Simulation summary

[HSE06 hybrid DFT] vacancy-ordered double perovskite TiRb2Cl6, on the lattice of K2TiCl6: computed lowest direct band-gap energy E_dir = 3.507 eV
[r2SCAN meta-GGA] Ga5InN6 (P3m1): computed lowest direct band-gap energy E_dir = 1.155 eV
[DFT (PBE)] ZnPb2S2Se (P3m1): computed lowest direct band-gap energy E_dir = 0.883 eV
[DFT (PBE)] ordered Zr0.75Hf0.25O2 (R-3m): computed lowest direct band-gap energy E_dir = 3.776 eV